First-principles data

crystal & symmetry & case & theory & remark & average electron effective mass [mₑ] \\
\hline
C3H7NO2Se & P212121 & using the C3H7NO2S cell parameters & r²SCAN+D3(BJ) & - & 2.54 \\
ordered Hf0.25Ti0.75O2 & Immm & +0.8% axial strain in the [100] direction & r²SCAN & doubtful & 1.10 \\
LaAuO2 & Pnnm & +1% biaxial strain in the (010) plane & optB88-vdW & - & 0.46 \\
Ta2NiCl12 & P-1 & - & r²SCAN+rVV10 & doubtful & 3.92 \\
YGaAl2N4 & C2/m & - & PBEsol & - & 0.44 \\
Zr4PdPtNi2Si4 & Pm & - & AM05 & - & 0.88 \\
SnCd2Ag4GeS8 & Pm & pressurized to 1.5 GPa & PBEsol & - & 0.09 \\
B2Al3InN6 & P1 & - & PBEsol & - & 0.49 \\
Li2RbBrCl2 & Immm & - & PBEsol & - & 0.39 \\
In3Al3As4P2 & Cm & at 1.5 GPa & PBEsol & - & 0.11 \\
Sr4Hf3O10 & I4/mmm & +1% biaxial strain in the (110) plane, other dimensions held & PBEsol & - & 0.49 \\
GeH3BCl5NSi & P21/m & pressurized to 3 GPa & GLLB-SC & - & 2.61 \\
CIN & R3m & - & rVV10 & - & 0.92 \\
B5AlN4P2 & R3 & -0.5% isotropic strain within the (0001) plane & TASK & - & 0.61 \\
C8H32N4O16P4 & I-4 & - & r²SCAN & - & 1.04 \\
S & Cmcm & pressurized to 4.5 GPa & r²SCAN & - & 0.51 \\